| Compound | Symmetry | System | Method | Remark | Result |
|---|---|---|---|---|---|
| Sc2SnAs | #166 | Ti-for-Sc substitution, sublattice concentration 1/14 | BEEF-vdW | - | near-Fermi-level density of states (DOS, window half-width ≈ 0.4 eV) 0.440 states/eV per atom |
| Ca2PdAl3 | #166 | - | DFT (PBEsol) | - | near-Fermi-level density of states (DOS, window half-width ≈ 0.4 eV) 0.488 states/eV per atom |
| CrIr5 | #123 | - | MS-PBEl | - | near-Fermi-level density of states (DOS, window half-width ≈ 0.4 eV) 0.904 states/eV per atom |
| Mg3TaPd4 | #123 | - | DFT (PBEsol) | - | near-Fermi-level density of states (DOS, window half-width ≈ 0.4 eV) 0.412 states/eV per atom |
| TaCoNiSi3 | #160 | In-for-Si substitution (next to 3 Co and 1 Ni), sublattice concentration 1/12 | r2SCAN meta-GGA | - | near-Fermi-level density of states (DOS, window half-width ≈ 0.4 eV) 0.200 states/eV per atom |
| SrCuMnSe3 | #63 | - | r²SCAN+rVV10 | - | near-Fermi-level density of states (DOS, window half-width ≈ 0.4 eV) 0.433 states/eV per atom; electron spin polarization in an energy window around E_F 72.74 %; max. atomic spin moment m_s 4.241 Bohr magnetons |
| Ni6AuIn3Sn2 | #25 | Ga-for-Sn substitution (site 1 of 2), sublattice concentration 1/4 | r²SCAN+SOC | - | near-Fermi-level density of states (DOS, window half-width ≈ 0.4 eV) 0.616 states/eV per atom |
| 6R-calcium disilicide | - | Sc-for-Ca substitution, sublattice concentration 1/8 | OFR2 | - | near-Fermi-level density of states (DOS, window half-width ≈ 0.4 eV) 0.261 states/eV per atom |
| MgScZnIn | #216 | - | r²SCAN+SOC | - | near-Fermi-level density of states (DOS, window half-width ≈ 0.4 eV) 0.376 states/eV per atom |
| ZrAuCu | P-6m2 | - | TM | - | near-Fermi-level density of states (DOS, window half-width ≈ 0.4 eV) 0.623 states/eV per atom |
| B2 nickel monoaluminide | - | Cu-for-Al substitution, sublattice concentration 1/16 | r2SCAN meta-GGA | - | near-Fermi-level density of states (DOS, window half-width ≈ 0.4 eV) 0.460 states/eV per atom |
| La2CuO4 | Cmce | Al substituting for Cu, 1 in 4 | r2SCAN meta-GGA | - | near-Fermi-level density of states (DOS, window half-width ≈ 0.4 eV) 0.088 states/eV per atom |
| PuNiC2 | #38 | - | TM | doubtful: the average over energy may be far from the value at the Fermi level itself, and can even change the other way | near-Fermi-level density of states (DOS, window half-width ≈ 0.4 eV) 1.190 states/eV per atom |
| GeSi7 | #166 | - | SCAN | - | near-Fermi-level density of states (DOS, window half-width ≈ 0.4 eV) 0.440 states/eV per atom |
| V2W2CN3 | #42 | P-for-N substitution (next to 4 V and 2 W), sublattice concentration 1/9 | optPBE-vdW | - | near-Fermi-level density of states (DOS, window half-width ≈ 0.4 eV) 0.292 states/eV per atom |
| Pd2Au7 | #162 | Ag-for-Au substitution (next to 6 Au and 6 Pd), sublattice concentration 1/21 | HSE06 hybrid DFT | - | near-Fermi-level density of states (DOS, window half-width ≈ 0.4 eV) 0.259 states/eV per atom |